Simulation summary

GFN1-xTB (tight binding) predicts that InAl5PAs5 (Cm) has an atomic volume of 22.2 Å^3/atom.